Simulation summary

r²SCAN+rVV10 run on C18H14N4OS (space group P2_1) finished: density of states effective mass for electrons = 8.7 m0, effective density of states in the conduction band at room temperature = 6.4e+20 cm^-3, energy of the next conduction band above the lowest one = 0.00 eV, hole effective mass = 28 m0, effective hole mass for density of states calculations = 15 m0, hole effective density of states (Nv) at room temperature = 1.4e+21 cm^-3